Computed values

r2SCAN predicts that Rh3Co4 [R-3m, #166] has a net spin moment of 1.41 μB/atom. r2SCAN gives the (10-10) surface of La2RuCo3 [P63/mmc] (8.9 Å film) a net spin moment of 0.83 μB/atom. HSE06 predicts that the (110) surface of FeCo2Al3 [P4/mmm] (4.0 Å film) has a net spin moment of 1.01 μB/atom. PBEsol predicts that the (110) surface of NaCoF3 [Cmcm] (5.7 Å film) has a net spin moment of 0.60 μB/atom. HSE06 predicts that the (110) face of Fe4Ge [I4/m, #87] (13.1 Å film) has a net spin moment of 2.25 μB/atom. HSE06 gives the (010) face of MnFe4PtNi2 [Cm, #8] (4.1 Å film) a net spin moment of 2.36 μB/atom. BEEF-vdW gives VSn2Se6 [C2/m, #12] a net spin moment of 0.13 μB/atom. PBEsol+SOC predicts that the (001) face of B1 plutonium monoantimonide (12.3 Å film) has a net spin moment of 2.34 μB/atom. HSE06 gives Er4Co4B3C [Fmmm, #69] a net spin moment of 1.36 μB/atom. HSE12s predicts that the (100) face of FeCoPt [I4mm, #107] (6.7 Å film) has a net spin moment of 2.02 μB/atom. HSE06 predicts that the (110) face of Ir5Rh4Co [P4/mmm, #123] (7.6 Å film) has a net spin moment of 0.78 μB/atom. HSE06 predicts that the (100) face of FeCo2Pt [I-4m2, #119] (3.6 Å film) has a net spin moment of 1.98 μB/atom. LDA gives VSn2S4Se2 [C2/m, #12] a net spin moment of 0.11 μB/atom. LDA+SOC predicts that Pd2NiF8 [C2/m, #12] (remark: not the ground state; doubtful) has a net spin moment of 0.19 μB/atom. rVV10 gives Mo3WReS9Te [Cm] a net spin moment of 0.03 μB/atom. r2SCAN+rVV10 predicts that the (110) face of elpasolite K2NaCrF6 (8.8 Å film) has a net spin moment of 0.30 μB/atom.